According to r2SCAN, the (100) face of normal spinel MgIn2S4 has a surface energy of 0.6 J/m2.
At the the study of adsorption in HSE06 (starting from r2SCAN+rVV10's structures) level, the (100) face of AgIn3Sb2Te2 in P-4m2, #115 (slab: large) shows an adsorption energy of H by HSE06 of 0.36 eV.
According to r2SCAN, LaCoN3 in P21/m, #11 has a largest atomic moment of 1.18 μB, a magnetisation of 0.00 T, a size of the spin polarisation at Fermi level of 0.00 % and a lead of parallel spins over the best other order of -110 meV per magnetic atom.
According to HSEsol, Ag8In8Te7Se8Cl in C2 has a density of 5.79 g/cm³ and an energy above competing phases of 59 meV/atom.
According to PBEsol, La23HgAl72 in P-6m2, #187 has a volume of 22 Å³/atom.
At the the study of adsorption in HSE06+D4 (starting from r2SCAN+rVV10's structures) level, the (100) surface of SiTeS in P21/c (slab: large) shows an adsorption energy of CO by HSE06+D4 of -0.15 eV.
According to r2SCAN, Mg2GaPN4 in Pmn21, #31 has a density of 3.88 g/cm³, an energy above competing phases of 34 meV/atom and a cohesive energy of 4.57 eV/atom.
According to r2SCAN+rVV10, Y4CuTe3 in R-3m, #166 has a volume of 28 Å³/atom.
At the r2SCAN+rVV10 level, BiSb3Te6 in Pmc21, #26 shows a shear modulus of 9 GPa and a Young's modulus of 23 GPa. Measurements on Bi0.5Sb1.5Te3 (alloy, R-3m) find a shear modulus of 21.1 GPa (initial sample before powdering, 4 mass% excess Te, ultrasonic) and a Young's modulus of 59 GPa (polycrystal, zone melted, parallel to growth direction, PEM).
According to r2SCAN, a H interstitial defect in LaMg3 in Fm-3m, #225 has a change of the cell's net moment with one H atom added of 0.00 μB.
At the r2SCAN level, the (10-1) face of Zr2TaC2 in C2/c, #15 shows a work function of 3.5 eV.
According to r2SCAN, the (10-11) face of SrMg2Bi2 in P-3m1, #164 has a surface energy of 0.4 J/m2.